DFT results

rev-vdW-DF2 predicts that the (110) face of WGeSi (I4mm, #107) (9.2 Å film) has a workfunction of 4.60 eV.
vdW-DF2 gives the (010) face of C54 titanium digermanide (Fddd, #70) (6.4 Å film) a workfunction of 4.60 eV.
LDA gives the (001) face of CoPdSi2 (P2_1, #4) (4.6 Å film) a workfunction of 4.92 eV.
PBEsol predicts that a (001) slab of ZnPt (about 7 Å thick, with Al for the outermost Pt) has a workfunction of 4.50 eV.
PBEsol predicts that the (001) face of iron diantimonide (FeSb2) (Pnnm, #58) (7.8 Å film) (remark: doubtful) has a workfunction of 4.36 eV.
PBEsol gives a (100) slab of tricopper silicide (Cu3Si) (about 7 Å thick, with Au for the outermost Cu) a workfunction of 5.22 eV.
PBE predicts that the (100) face of NaPd3 (I4/mmm, #139) (3.9 Å film) has a workfunction of 3.35 eV.
PBE gives the (11-20) face of AlIr (R-3m, #166) (7.0 Å film) a workfunction of 4.41 eV.
r2SCAN+rVV10 predicts that the (111) face of wolfram (W) (10.9 Å film) has a workfunction of 4.29 eV. Experimentally, it has a work function of 4.3 eV (single crystal, (111) face, thermionic emission).
r2SCAN predicts that the (100) surface of Ti2GeSi3 (C2) (4.2 Å film) has a workfunction of 4.27 eV.
PBE gives the (100) face of TiCoSi (Pnma, #62) (9.2 Å film) a workfunction of 4.80 eV.
PBE predicts that the (100) face of ScInGaN3 (P2_1/m, #11) (16.7 Å film) has a workfunction of 5.08 eV.
PBE+D3(BJ) predicts that a two-dimensional crystal of 2H-vanadium(IV) sulfide (P6_3/mmc, #194) (2 layers) has a workfunction of 5.97 eV.
PBE+D3(BJ) gives a two-dimensional crystal of HfZrTiSe6 (R3, #146) (2 layers) a workfunction of 5.31 eV.
r2SCAN gives the (110) surface of rock-salt ZrC (Fm-3m) (11.6 Å film) a workfunction of 3.44 eV. When ZrC (Fm-3m) is measured, the work function is 3.9 eV.
PBE predicts that the (010) face of TiPtSi2 (Pmc2_1, #26) (4.7 Å film) has a workfunction of 4.74 eV.
PBE predicts that the (100) face of AuCuBi (P4/nmm, #129) (4.2 Å film) has a workfunction of 4.31 eV.
PBEsol gives the (001) face of GaTa4Se8 (F-43m, #216) (15.5 Å film) a workfunction of 4.63 eV.
optB88-vdW predicts that the (100) face of LaRhGe3 (I4mm, #107) (4.5 Å film) has a workfunction of 4.19 eV.
vdW-DF-cx predicts that the (110) face of zinc blende cobalt mononitride (7.5 Å film) has a workfunction of 5.16 eV.
PBE+D3 gives a neutral Ba vacancy (V(Ba)) in a sheet of barium tin tetrafluoride (BaSnF4) (24-atom cell) (remark: doubtful) a workfunction of 5.32 eV.
PBE gives the (110) surface of Li4BaN2 (I41/amd) (4.1 Å film) a workfunction of 2.84 eV.
PBE predicts that the (001) face of cubic niobium(IV) carbide (13.4 Å film) has a workfunction of 3.65 eV. In the lab, NbC (Fm-3m) shows a work function of 4.02 eV (298 K).
PBEsol predicts that the (110) face of PdNiGeSi (Pmm2, #25) (7.0 Å film) has a workfunction of 4.79 eV.
r2SCAN predicts that Bi-site Pb (Pb(Bi)) in a sheet of GeBi2Te4 (under +1% of biaxial strain in its plane, 1 in 8) (remark: doubtful: the k-mesh, or the interpolation on it, may be too coarse) has a workfunction of 5.44 eV.
PBEsol gives the (11-20) surface of Zr2NC (R-3m) (8.2 Å film) a workfunction of 3.13 eV.
rev-vdW-DF2 predicts that a sheet of Hf2ZrTaSe8 (C2/m) (2 layers) has a workfunction of 5.23 eV.
PBE gives the (100) surface of VMnP (P4/nmm) (8.7 Å film) (remark: doubtful) a workfunction of 4.31 eV.
optB88-vdW predicts that the (100) face of Zr2Ga (I4/mcm, #140) (6.6 Å film) has a workfunction of 3.02 eV.
PBEsol gives the (010) face of ordered Zr0.5Ti0.5N (Pmmn, #59) (8.9 Å film) a workfunction of 2.59 eV.
PBE predicts that a (001) slab of columbium (Nb) (about 12 Å thick, with Fe for the outermost Nb) has a workfunction of 4.27 eV.
PBE gives the (110) face of ordered EuS0.5Te0.5 (P4/mmm, #123) (6.2 Å film) a workfunction of 3.00 eV.